trigonal SnCdS2 in #164, same cell size and shape as SnHgS2
functional: TM
density of states N(E) averaged over approximately E_F ± 0.2 eV: 0.200 states/eV per atom
average Fermi velocity: 4.423 10⁵ m/s

TaRuN2 in P321
functional: WC
density of states N(E) averaged over approximately E_F ± 0.4 eV: 0.567 states/eV per atom